First-principles data

Crystal & Space group & Theory & Formation energy from the elements [eV/atom] \\
\hline
Br$_6$Li$_2$PdTl & P-1, triclinic & r²SCAN+rVV10 & -0.99 \\